Calculations on the reaction SiH2OC(CH3)(CHC(CH3)(O))* → SiHOC(CH3)(CHC(CH3)(O))* + H* on Si-terminated IrSi(011) (axes b < a < c) with optB88-vdW//rev-vdW-DF2 (remark: the same calculation in rev-vdW-DF2 missed its lab check) yield an activation barrier from the adsorbed reactant of 0.15 eV.
With rev-vdW-DF2, we obtain for the Sn_Al defect 4.1 Å beneath the Al/Co-terminated (110) surface of CoAl a height of Sn above the clean surface's top atoms of -4.08 Å, a displacement of Sn from the lattice site of 0.04 Å, a distance from Sn to the nearest Co of 2.50 Å, a distance from Sn to the nearest Al of 2.88 Å, a Bader charge of Sn of 0.16 e and a largest displacement of a host atom of 0.10 Å.
Calculations on an isolated neutral Te–Cs atom pair (lowest-energy electronic state found) with scalar-relativistic r2SCAN yield a highest occupied orbital energy (1.4 Å apart) of -1.88 eV, a highest occupied orbital energy (1.5 Å apart) of -2.47 eV, a highest occupied orbital energy (1.6 Å apart) of -2.45 eV, a highest occupied orbital energy (1.8 Å apart) of -2.41 eV, a highest occupied orbital energy (2 Å apart) of -2.52 eV and a highest occupied orbital energy (2.2 Å apart) of -3.23 eV.
With r2SCAN + T-matrix and Boltzmann transport, we obtain for interstitial Li (Liᵢ) in ZnO (charge state +1, free-carrier scattering neglected, directionally averaged) (remark: this method missed its lab check on dopants that give free carriers; the defect's scattering is probably a little low) a lattice thermal conductivity at 300 K (1e17 defects/cm³) of 48.1 W/(m K), a lattice thermal conductivity at 300 K (1e18 defects/cm³) of 47.9 W/(m K), a lattice thermal conductivity at 300 K (1e19 defects/cm³) of 46.4 W/(m K), a lattice thermal conductivity at 300 K (1e20 defects/cm³) of 36.7 W/(m K) and a lattice thermal conductivity at 300 K (1e21 defects/cm³) of 18.1 W/(m K).
Calculations on a missing Ga atom (VGa) in GaP (charge state -3) with r²SCAN (remark: such values missed their lab check, which had only other elements) yield an initial-state P 2p binding-energy shift from the perfect crystal (mean over 4 atoms 2.1 Å from the defect's centre) of -1.64 eV, an initial-state Ga 2p binding-energy shift from the perfect crystal (mean over 6 atoms 3.7 Å from the defect's centre) of -0.98 eV and an initial-state Ga 2p binding-energy shift from the perfect crystal (mean over 6 atoms 3.8 Å from the defect's centre) of -0.99 eV.
With transition-state theory on RPBE//r2SCAN+rVV10, we obtain for the reaction SiCl4(g) + H* → SiCl3* + HCl(g) (exchange with a surface group; the two bonds swap partners) at a surface Si atom on H-covered Si(110) (1.25 nm² cell) (remark: not checked against measurements; another reaction may be faster) a log10 of the rate of crossing the barrier in s⁻¹ (from the gas at 1 Torr, per free site, 400 °C) of -22.8, a log10 of the rate of crossing the barrier in s⁻¹ (from the gas at 1 Torr, per free site, 600 °C) of -17.0, a log10 of the rate of crossing the barrier in s⁻¹ (from the gas at 1 Torr, per free site, 800 °C) of -13.2 and a log10 of the rate of crossing the barrier in s⁻¹ (from the gas at 1 Torr, per free site, 1000 °C) of -10.7.
Calculations on the reaction CH3CNHCH3* → CH3CNHCH2* + H* on Ru(0001) with RPBE//rev-vdW-DF2 yield an activation barrier from the adsorbed reactant of 0.93 eV.
Calculations on Mo substituting for Rh at the (110) antiphase boundary in AlRh (#221) (1/2[1-11] translation, with the structure then moved off ideal parallel to the fault plane) with r²SCAN (remark: not checked against measurements; the reference site may not be converged; the guest's magnetic state differs between sites) yield a segregation energy (on the site nearest the fault plane, negative if bound) of 0.395 eV and a segregation energy (on the lowest site near the fault, negative if bound) of 0.384 eV.
Calculations on the reaction Mo(PhEt)2* + O* → Mo(PhEt)* + cyclo[C(CH2CH3)(O)CHCHCHCHCH]* on Mo(110) precovered with 4.6 O per nm² (1.75 nm² cell, PhEt: ethylbenzene) with harmonic transition-state theory on RPBE//rev-vdW-DF2 (remark: only an estimate, as no saddle converged; may be too fast, as any rise to the separated fragments isn't counted) yield a log10 of the forward rate constant in s⁻¹ (200 °C, per site at unit coverages) of -1.3, a log10 of the forward rate constant in s⁻¹ (300 °C, per site at unit coverages) of 1.1 and a log10 of the forward rate constant in s⁻¹ (400 °C, per site at unit coverages) of 2.8.
Calculations on a surface Al atom (bonded to 3 O, and to C of the adsorbate; 0.5 Å above the adsorbate-free surface's top heavy atom) beside reacted ZnEt2 (split into C2H5Zn (on O) and C2H5 (on Al)) on pristine (0001) facet of α-phase Al₂O₃ (coverage 0.73 × 10¹⁴ cm⁻²) with r2SCAN on r2SCAN+rVV10 geometries (remark: other products may be lower) yield a Bader charge of Al (ground state) of 2.43 e and a Bader charge of Al (with the core hole, counting its charge) of 2.79 e.
With HSE, we obtain for an O vacancy with added H near the interface of amorphous Al2O3 on amorphous In3GaZn2O8 (1.3 Å into the amorphous In3GaZn2O8 from interface 1) (remark: one site in one model; the passivant doesn't stay bonded at the defect) a net spin moment (charge state +2) of 1 μB, a length of the H atom's shortest bond, to O (charge state +2) of 0.984 Å, an intrinsic atomic orbital (IAO) charge of the H atom (charge state +2) of 0.37 e and a largest Hirshfeld spin of one atom, on Ga (charge state +2) of 0.36 μB.
Calculations on gaseous NbF3Cl2⁻ (doublet, anion of: dichlorotrifluoroniobium) with ωB97X-D3(BJ) yield a highest Hirshfeld spin population on one F atom of 0.04 and a Hirshfeld spin population on each Cl atom of 0.05.
With optB86b-vdW on r2SCAN geometries, we obtain for Au migration by the vacancy mechanism in TaSi2 (P6222) (on Ta's site, paired with a vacancy of Ta) (remark: not checked against measurements) a solute-vacancy binding energy (positive if they attract) of 0.22 eV.
With transition-state theory on ωB97M(2)//PBE0-D3(BJ), we obtain for the gas-phase reaction Mo(NMe2)4 + NH3 → Mo(NH2)(NMe2)3 + HNMe2 (remark: not checked against measurements; the barrier from the reactants' complex may be much higher) a log10 of the rate per molecule in s⁻¹ under 100 Pa of the co-reactant (200 °C) of -3.7, a log10 of the rate per molecule in s⁻¹ under 100 Pa of the co-reactant (300 °C) of -2.6 and a log10 of the rate per molecule in s⁻¹ under 100 Pa of the co-reactant (400 °C) of -1.8.
With RPBE on rescaled r2SCAN geometries, we obtain for a free-standing 1 nm diameter [100] nanowire of CuAl2 (I4/mcm) (33 atoms per repeat, as Al22Cu11) (remark: this method missed its lab check on elements' work functions; partly reconstructed from the ideal cut) a work function of 4.31 eV.
Calculations on an unsupported 6-cation-layer HfO₂ (110) slab cleaved from the tetragonal P42/nmc phase (hkl for a 3.6 × 3.6 × 5.2 Å cell, surface substitution of 1 × (2 N for 3 O) per 26 Å² cell per side) with LDA on r2SCAN+rVV10 geometries (remark: not checked against measurements) yield an energy of the crystal that it was cut from relative to the bulk monoclinic (P21/c) phase of 114.6 meV per cation.
Calculations on one Ar atom in organosilicate glass (SiCOH) with CH2 as a quarter of its bridges (modelled as Si32C16O48H32) with PBE0-D3(BJ) on r2SCAN+rVV10 geometries (remark: not checked against measurements; the glass is a bond-switching model) yield a solution energy at the lowest site (from the free gas, negative if bound, median over 5 cells) of -0.23 eV.
With r²SCAN, we obtain for Ta (#229) (relaxed [111] tensile loading at a fixed hydrostatic pressure of −2 GPa, stress and strain measured from equilibrium at that pressure) (remark: the structure may change to another form before the highest stress; past the first instability in r2SCAN) a volume change (at 20% tensile strain) of 6.7 %, a volume change (at 22.5% tensile strain) of 8.0 %, a volume change (at 25% tensile strain) of 9.2 %, a volume change (at 27.5% tensile strain) of 10.3 %, a volume change (at 30% tensile strain) of 11.6 % and a volume change (at 32.5% tensile strain) of 12.8 %.
With RPBE//rev-vdW-DF2, we obtain for TiCl₂* → TiCl* + Cl* on the Si-terminated C54-TiSi₂(111) surface (remark: this method puts whole depositions too far uphill) a reaction energy (each species adsorbed separately) of 0.03 eV.
Calculations on Cu/Co(0001) (single adatom) with RPBE (remark: the same calculation in r2SCAN+rVV10 missed its lab check on barriers) yield a hopping diffusion barrier in the easiest direction of 0.060 eV.
With r²SCAN, we obtain for a Cu-on-Ta substitution (CuTa) in anosovite-type Ta₃N₅ (occupying 8f with 6 N neighbours at an average 2.09 Å) (remark: this charge state isn't settled) a Bader charge of the Cu atom (defect charge -2) of 1.17 e.
Calculations on the gas-phase reaction VI4 + H2O → VI3(OH) + HI with ωB97M(2)//PBE0-D3(BJ) (remark: not checked against measurements; the barrier from the reactants' complex may be much higher) yield an activation enthalpy at 298 K (one step, from separated reactants) of 71.1 kJ/mol.
With RPBE on r2SCAN+rVV10 geometries, we obtain for one Au atom on free-standing 1L 1H-MoS₂ with a 21.8°-misoriented 5-7 tilt boundary with Mo-Mo bonds (remark: not checked against measurements) a barrier to pass through the sheet from where it lands of 2.49 eV.
With HSE, we obtain for a pair made of substitutional As and substitutional Mg (AsC–MgC) in diamond (C) (lowest formation energy configuration for each q) a transition level above the valence band top at a hydrostatic volume change of -1.5% (+1/0) of 2.485 eV, a transition level above the valence band top at a hydrostatic volume change of +1.5% (+1/0) of 2.358 eV, a transition level above the valence band top at -2% biaxial strain in the (001) plane in the most favourable orientation (+1/0) of 2.420 eV, a transition level above the valence band top at +2% biaxial strain in the (001) plane in the most favourable orientation (+1/0) of 2.013 eV, a transition level above the valence band top at -1% strain under uniaxial stress along [110] in the most favourable orientation (+1/0) of 2.433 eV and a transition level above the valence band top at +1% strain under uniaxial stress along [110] in the most favourable orientation (+1/0) of 2.344 eV.
Calculations on a substitutional In impurity at the Dy site in cubic Dy2O3 (substitutional site 8a, coordination number 6 with O ligands, mean bond length at the site 2.28 Å) with r2SCAN with HSE06 band edges (remark: the host's gap may be too narrow; 4f levels left out) yield a transition level above valence band (0/-2) of 4.78 eV and a transition level below conduction band (0/-2) of 0.67 eV.
Calculations on the initial uptake of MoO2Cl2 after the inhibitor butanal (100 Pa; a full layer wherever it stays) on bare Mo(110) vs. a-TiO₂ (4.1 OH/nm²) (precursor pressure of 10 Pa) with transition-state theory on r2SCAN+rVV10 (no better than guessing on published processes) (remark: this method missed its lab check on sticking probabilities; first steps on ideal surfaces, not a film's selectivity; one patch of a glass that a learned potential made; this approach missed its lab check on selectivity; uptake on Mo(110) is rough; uptake on TiO2 is rough) yield a log10 of the uptake rate on Mo(110) over that on TiO2 (250 °C) of -10.8, a log10 of the uptake rate on Mo(110) over that on TiO2 (400 °C) of -9.4 and a log10 of the uptake rate on Mo(110) over that on TiO2 (550 °C) of -8.4.
Calculations on the post-reaction complex for the gas-phase ligand metathesis RuF₅ + Zn(C₂H₅)₂ → Ru(C₂H₅)F₄ + Zn(C₂H₅)F (total spin 3/2) with ωB97X-V (remark: spin-contaminated) yield a F-Zn distance (shorter additional bond between the two reactants) of 1.95 Å, a F-Zn Mayer bond order (shorter additional bond between the two reactants) of 0.40, a F-Zn distance (longer additional bond between the two reactants) of 2.00 Å, a F-Zn Mayer bond order (longer additional bond between the two reactants) of 0.34, a total Hirshfeld charge on the first reactant's atoms of -0.78 e and a net spin population on the first reactant's atoms of 2.10.
Calculations on a free-standing (11-20) film of 3 cation layers cut from wurtzite (P63mc) GaN (bare) with PBEsol on r2SCAN+rVV10 geometries (remark: not checked against measurements) yield a surface energy (mean of both faces) of 1.96 J/m², an energy relative to the bulk wurtzite (P63mc) phase of 1163.8 meV per cation and a magnitude of the difference between its faces' vacuum levels of 0.00 eV.
With scalar-relativistic LDA, we obtain for an isolated neutral Be–Au atom pair (lowest-lying state found, measured from the free-atom dissociation limit) (remark: not checked against measurements) an interaction energy (1 Å apart) of 38.74 eV, an interaction energy (1.1 Å apart) of 23.15 eV, an interaction energy (1.2 Å apart) of 13.39 eV, an interaction energy (1.3 Å apart) of 7.152 eV, an interaction energy (1.4 Å apart) of 3.116 eV and an interaction energy (1.5 Å apart) of 0.503 eV.
Calculations on a Ga atom (bonded to 5 O; 3.55 Å from the defect) at an O vacancy (charge 0; the missing O was bonded to 3 Ga; nearest metals Ga at 1.6 Å, Ga at 1.6 Å, Ga at 1.9 Å, Ga at 3.4 Å and Ga at 3.5 Å) in glassy Ga₂O₃ with LAK on r2SCAN geometries (remark: such values missed their lab check; a learned potential made the glass) yield a quadrupole coupling C_Q of ⁷¹Ga of 16.7 MHz.
With r2SCAN ΔSCF on HSE06 geometries, we obtain for an O atom (bonded to 3 Al at 1.72 to 1.96 Å; 3.1 Å from the defect's centre; 5.2 Å into the amorphous Al2O3 from the interface) at an O vacancy (charge -2; 4.4 Å into the amorphous Al2O3 from the interface) in a stack of amorphous Al2O3 on amorphous SiO2 (remark: atoms' shifts narrowly missed their lab check; one small model of the interface; includes a wider rearrangement of the stack) a core-level O 1s binding-energy shift (relative to the mean line inside the amorphous Al2O3 without the defect) of -1.10 eV.
Calculations on a Cd-on-Si substitution (CdSi) in β-Si₃N₄ (#176) (overall spin moment 2 μB when the defect charge is 0, 1 μB when it is -1) with HSE (remark: the spin is unsure; from an extrapolated curve; such values missed their lab check) yield a relaxation energy (charge 0, from the geometry of charge -1) of 0.53 eV and a Huang Rhys factor (charge 0, from the geometry of charge -1) of 9.6.